First-principles data

compound, symmetry, system, method, remark, result
RuPdSrGe₂, No. 22, -, r²SCAN, -, mean atomic volume 19 Å^3/atom
GaRuAl, No. 47, -, HSE, -, formation enthalpy -0.6 eV per atom
Ca3AlN3, P4/mmm, +2% uniaxial strain along [001], GGA-PBEsol, -, lowest ω_opt(Γ) (< 0 if imaginary) 116.0 cm-1
Pd₄NbHf, No. 47, -, GGA-PBEsol, -, formation enthalpy -0.6 eV per atom
tungsten sulfide tetrachloride, No. 2, -, rVV10, -, lowest ω_opt(Γ) (< 0 if imaginary) 44.26 cm-1
GaTiLu, No. 129, -, GGA-PBEsol, -, (ρλ)_ab 15.19 10⁻¹⁶ Ω m²; ρ × λ parallel to the c axis 20.59 10⁻¹⁶ Ω m²; νH 0.290; longitudinal wave velocity of the polycrystalline aggregate 4.187 km s⁻¹; shear sound speed (polycrystalline) 2.276 km s⁻¹; Debye temperature ΘD from the average sound velocity 279.2 K
LiCaZn4Ga2Al2, C222, -, r2SCAN+D3(BJ), -, electronic DOS in a window of about ±0.4 eV centered on the Fermi energy 0.340 states/eV per atom
Ga₆NP₄As, No. 156, -, GGA-PBEsol, without LO-TO splitting, highest phonon wavenumber at q = 0 (without LO–TO splitting) 567 cm-1